Simulation summary

## antiparallel bilayer MgI2 with AbC AcB stacking, stacking sequence read from the bottom up, capital letters denote anions
r2SCAN+rVV10 results
vertical distance between the nearest atomic planes of adjacent layers: 3.577 Å
rigid-layer shear mode frequency: 12.2 1/cm
rigid-layer breathing mode frequency: 25.1 1/cm

## ligand exchange Ti(N(CH3)2)4 + BCl3 → Ti(N(CH3)2)3Cl + BCl2N(CH3)2 in the gas phase
ωB97M-V//ωB97X-D3(BJ) results
transmission coefficient κ (Eckart tunneling, highest TS, 100 °C): 1
transmission coefficient κ (Eckart tunneling, highest TS, 200 °C): 1
transmission coefficient κ (Eckart tunneling, highest TS, 300 °C): 1
transmission coefficient κ (Eckart tunneling, highest TS, 400 °C): 1

## a Si vacancy near the interface of nitrided SiO2 on Si0.75Ge0.25(110) strained to Si, 2.7 Å into the Si0.75Ge0.25 from interface 1, at a site bonded to 2 Ge + 2 Si
HSE06 hybrid DFT results
remark: one site in one model; its rebonding leaves an atom further out short of a bond
total spin magnetization in charge state +2: 0.00 Bohr magnetons
d_min(Si-Ge) across the vacancy, q = +2: 2.41 Å

## cubic Y2O3 [Ia-3], Ca on Y's site next to a vacancy of O, charge +1, on the Y site with 6 O at 2.28 Å
r2SCAN meta-GGA results
remark: such values missed their lab check
initial-state ΔEB(O 1s), defective minus perfect crystal, for a single atom 2.3 Å from the defect centre (lower signed value of 2 site types there): 0.16 eV
initial-state chemical shift of the oxygen 1s binding energy, referenced to the perfect lattice, for the atom with the higher value of 2 distinct kinds lying 2.3 Å from the centre of the defect: 0.25 eV
initial-state chemical shift of the O 1s binding energy with respect to the defect-free host, averaged over 2 atoms located 2.7 Å from the center of the defect: -0.04 eV
initial-state chemical shift of the O 1s binding energy with respect to the defect-free host, averaged over 2 atoms located 3.4 Å from the center of the defect: 0.61 eV
initial-state shift in O 1s core-electron binding energy (ΔCEBE) from its perfect-crystal value, for a single atom 3.5 Å from the defect center: -0.01 eV
initial-state shift in O 1s core-electron binding energy (ΔCEBE) from its perfect-crystal value, for a single atom 3.6 Å from the defect center: 0.60 eV

## polar orthorhombic (Pca21) HfO2 with Be on 3.12% of the cation sites and compensating vacancies on 1.56% of the O sites, (111) film at +2% biaxial strain, one quasi-random Hf31BeO63 cell, uniform polarization reversal with the polar and spacer layers swapping roles
HSE06 on r2SCAN+rVV10 geometries results
remark: not checked against measurements; may be too low, as this method's own top may lie elsewhere; another path to the same state is lower
energy barrier to polarisation reversal, ΔEb: 38.0 meV per formula unit

## gaseous Co(NH2)(iPr-amd), name: amido(N,N'-diisopropylacetamidinato)cobalt
PBE0-D3(BJ)//ωB97X-D3(BJ) results
remark: not checked against measurements; not a one-electron transition, so may not be a spectrum's first strong band
IE_v: 7.13 eV

## transition state of the gas-phase protolysis Al(CH3CH(CH3)O)(CH3)F + HF → Al(CH3CH(CH3)O)F2 + CH4, singlet pathway
ωB97X-D3(BJ) results
d(Al–C) of the breaking bond: 2.03 Å
Mayer bond index of the breaking Al···C bond: 0.85
d(H–F) of the breaking bond: 1.07 Å
Mayer bond index of the breaking H···F bond: 0.58
forming Al–F bond length: 1.91 Å
MBO of the forming Al–F bond: 0.50

## ferroelectric o-phase (Pca21) Hf0.5Zr0.5O2 (001) layer between two grounded Hf-terminated HfN (111) contacts, 8-cation-layer ordered-alloy film, NaCl-type HfN coherently strained to it, single domain, atomically abrupt interfaces, cubic fluorite as the polarization reference
RPBE on r2SCAN+rVV10 geometries results
remark: the same calculation in HSE06 missed its lab check; the electrode is strained by up to 5.3%; the film became distorted at an interface
electron barrier Φe at the interface with negative bound polarization charge: 0.83 eV
electron barrier height for polarization directed toward the interface: 0.34 eV